DFT results

## AgYMg (space group P31m, no. 157), V_Y^{0}, 27 atoms per supercell, pure elements as reference
PBEsol results
ΔEf: 2.40 eV

## Mo4SSe3Te4 (space group P3m1), neutral Mo-on-Se antisite (site 3 of 3), 48-atom cell
r2SCAN+rVV10 results
mean outward displacement of first-shell atoms from the defect site: -0.034 Å
maximum atomic displacement in the host lattice: 0.088 Å

## NiTaSi (space group F-43m, no. 216), (110) facet, slab thickness = 6.0 Å
PBE results
average DOS within approximately ±0.2 eV of the Fermi level: 0.641 states/eV per atom

## SrMg2N2 (space group P-3m1), neutral N vacancy, 30-atom cell, from the pure elements
PET-OMat-S (machine-learned potential) results
ΔEf: 2.92 eV

## cubic Laves phase Pt2Ca, Au_Pt, Au doping level: 6.25%
PW91 results
average DOS within approximately ±0.4 eV of the Fermi level: 0.601 states/eV per atom

## TaS2, I_S in a sheet, 1 of 24 replaced
r2SCAN results
remark: doubtful
work function Φ: 5.96 eV

## GeBi2Te4 (space group R-3m, no. 166), freestanding sheet, 1-layer
HSE06 results
computed minimum direct band gap: 1.439 eV
measured: bulk GeBi2Te4 (R-3m): band gap = 0.2 eV (0 K)

## Cd3Mg3S3Te2Se (space group P31m, no. 157)
HSE06@PBE results
computed widest gap in the density of states around EF: 1.847 eV
computed energy separation between the highest filled and lowest empty states: 1.847 eV

## Sn2LaKO6 (space group P4/mmm, no. 123)
AM05 results
computed E_gap: 1.12 eV

## delafossite CuInO2 (space group R-3m), neutral O vacancy, 28-atom cell
PBEsol results
computed widest gap in the density of states around EF: 1.195 eV
computed energy separation between the highest filled and lowest empty states: 1.195 eV

## InGaAlSb3 (space group Cm), (010) surface, 13.3 Å film
PBE+D3 results
E_vac − E_CBM: 3.74 eV

## pyrite-type ZnSe2, As_Se, 1 of 16 replaced
PBE+D3(BJ) results
remark: doubtful: it includes the strain energy of another functional's geometry
substitution energy E_sub: 0.79 eV

## LuY2LaO6 (space group P3m1, no. 156), La_Y^{0} (4-fold site), 30 atoms per supercell, pure elements as reference
SevenNet-l3i5 (machine-learned potential) results
ΔEf: 0.35 eV

## Cd4TeSe2S (space group P-42m)
PBE results
volume per atom: 30.8 Å3/atom

## SiO2 (space group Pna21, no. 33), (010) facet, slab thickness = 14.3 Å
PBE results
⟨dNN⟩: 1.607 Å
z_max − z_min of the slab's atomic positions: 13.38 Å
shortest interatomic distance d_min: 1.527 Å

## CdMgTe2 (space group R3m, no. 160), (11-20) facet, slab thickness = 13.9 Å
PBE0@PBE results
ionization potential (IP): 6.39 eV